First-principles data

Calculations on AuO [P21/c] with r2SCAN yield a density of 11.99 g/cm³, an energy above competing phases of 11 meV/atom and a cohesive energy of 3.24 eV/atom.

With r2SCAN, we obtain for In8Co2Mn [Cmmm, no. 65] a density of 7.52 g/cm³, a cohesive energy of 2.90 eV/atom and a states at Fermi level of 0.41 per eV per atom.

With r2SCAN+rVV10, we obtain for Cu11Th3 [Immm, no. 71] a density of 10.29 g/cm³, an energy above competing phases of 18 meV/atom, a cohesive energy of 4.73 eV/atom and a states at Fermi level of 0.58 per eV per atom.

Calculations on BeGeSb2 [I-42d, no. 122] with r2SCAN+rVV10 yield a density of 5.37 g/cm³, an energy above competing phases of 16 meV/atom and a cohesive energy of 3.36 eV/atom.

Calculations on GeSi2O6 [C2/c, no. 15] with r2SCAN yield a density of 2.97 g/cm³, an energy above competing phases of 42 meV/atom and a cohesive energy of 5.94 eV/atom.

Calculations on Y2CuSb4 [P-4m2] with r2SCAN yield a density of 6.83 g/cm³, an energy above competing phases of 9 meV/atom, a cohesive energy of 3.98 eV/atom and a states at Fermi level of 0.34 per eV per atom.

Calculations on AlCdSbTe [Pmm2, no. 25] (spin-restricted) with r2SCAN+rVV10 yield a density of 5.09 g/cm³ and a cohesive energy of 2.96 eV/atom.

With r2SCAN+U+rVV10, we obtain for copper(II) triflate (CuC2S2O6F6) [P-1, no. 2] a density of 2.89 g/cm³ and an energy above competing phases of 129 meV/atom.

Calculations on Sn6Mn6Dy [P6/mmm, no. 191] with r2SCAN yield a density of 7.97 g/cm³, an energy above competing phases of 4 meV/atom and a states at Fermi level of 0.53 per eV per atom.

Calculations on Pt6TaMg [Fm-3m, no. 225] with r2SCAN yield a density of 18.63 g/cm³, an energy above competing phases of 15 meV/atom, a cohesive energy of 6.22 eV/atom and a states at Fermi level of 0.37 per eV per atom.

With r2SCAN, we obtain for Rb4CuSi2O7 [P-1] a density of 3.68 g/cm³, an energy above competing phases of 1 meV/atom and a cohesive energy of 4.83 eV/atom.

With r2SCAN+U, we obtain for DyCrB2O6 [R-3, no. 148] a density of 5.42 g/cm³ and an energy above competing phases of 19 meV/atom.

Calculations on Nb6Zr30C36N [Cm, no. 8] (spin-restricted) with r2SCAN yield a density of 6.71 g/cm³, a cohesive energy of 7.61 eV/atom and a states at Fermi level of 0.202 per eV per atom.

Calculations on Nb4Ba3O13 [C2/c, no. 15] with r2SCAN yield a density of 4.20 g/cm³, an energy above competing phases of 150 meV/atom and a cohesive energy of 6.45 eV/atom.

With r2SCAN, we obtain for Ir3PuB2 [P6/mmm, no. 191] a density of 17.30 g/cm³, an energy above competing phases of -3 meV/atom, a cohesive energy of 6.84 eV/atom and a states at Fermi level of 0.32 per eV per atom.

Calculations on Al3Hf2C4 [P63/mmc, no. 194] with LDA yield a density of 7.90 g/cm³, an energy above competing phases of -6 meV/atom and a states at Fermi level of 0.10 per eV per atom.

Calculations on Ti5In2C3 [R-3m] with r2SCAN yield a density of 5.98 g/cm³, an energy above competing phases of 1 meV/atom, a cohesive energy of 5.96 eV/atom and a states at Fermi level of 0.28 per eV per atom.

With r2SCAN, we obtain for Al2MgLa3 [P4/mmm, no. 123] a density of 4.72 g/cm³, an energy above competing phases of 58 meV/atom, a cohesive energy of 3.74 eV/atom and a states at Fermi level of 0.69 per eV per atom.

Calculations on Sn4ZrO10 [P-1, no. 2] with r2SCAN yield a density of 6.55 g/cm³, an energy above competing phases of 28 meV/atom and a cohesive energy of 5.36 eV/atom.

Calculations on sulvanite Cu3NbSe4 [P-43m] with r2SCAN yield a density of 5.49 g/cm³, an energy above competing phases of -95 meV/atom and a cohesive energy of 4.14 eV/atom.

Calculations on tetragonal cerium dicarbide with r2SCAN+rVV10 yield a density of 5.97 g/cm³, an energy above competing phases of 13 meV/atom, a cohesive energy of 6.89 eV/atom and a states at Fermi level of 0.58 per eV per atom. Experiment gives it a density of 5.47 g/cm³.

With r2SCAN+rVV10, we obtain for CaHfS3 [Pnma] a density of 4.84 g/cm³, an energy above competing phases of 19 meV/atom and a cohesive energy of 5.69 eV/atom.

With r2SCAN, we obtain for Co12Y2P7 [P-6, no. 174] a density of 7.34 g/cm³, an energy above competing phases of 1 meV/atom, a cohesive energy of 4.94 eV/atom and a states at Fermi level of 0.33 per eV per atom.

With r2SCAN, we obtain for Ni3Pt4 [R3] (no spin) a density of 16.98 g/cm³, a cohesive energy of 5.25 eV/atom and a states at Fermi level of 2.281 per eV per atom.

With r2SCAN, we obtain for Ta18WGe11 [C2] a density of 14.09 g/cm³, an energy above competing phases of 148 meV/atom, a cohesive energy of 6.72 eV/atom and a states at Fermi level of 0.42 per eV per atom.

Calculations on rhombohedral Sb2Te3 [R-3m] with r2SCAN yield a density of 6.08 g/cm³ and a cohesive energy of 2.51 eV/atom. In the lab, it shows a density of 6.5 g/cm³ (300 K) and a cohesive energy of 2.53 eV per atom (heats of formation).

With r2SCAN+U, we obtain for Bi2MgO6 [P42/mnm] a density of 7.81 g/cm³.

Calculations on Hf7N [R-3] with r2SCAN yield a density of 13.12 g/cm³, an energy above competing phases of 96 meV/atom, a cohesive energy of 6.60 eV/atom and a states at Fermi level of 0.94 per eV per atom.

Calculations on AlV4C3 MAX phase with r2SCAN yield a density of 5.33 g/cm³, an energy above competing phases of 13 meV/atom, a cohesive energy of 6.24 eV/atom and a states at Fermi level of 0.39 per eV per atom. Measurements on AlV4C3 (P63/mmc) find a density of 5.16 g/cm³ (theoretical density from lattice parameters).

Calculations on aluminum antimonate (AlSbO4) [Pbcn, no. 60] with r2SCAN yield a density of 5.95 g/cm³, an energy above competing phases of 12 meV/atom and a cohesive energy of 5.22 eV/atom.

Calculations on OsBa3N3 [P63/m, no. 176] with r2SCAN+rVV10 yield a density of 6.68 g/cm³.

Calculations on Ti3Si4 [Cmcm, no. 63] with r2SCAN yield a density of 4.15 g/cm³, an energy above competing phases of 105 meV/atom, a cohesive energy of 5.25 eV/atom and a states at Fermi level of 0.48 per eV per atom.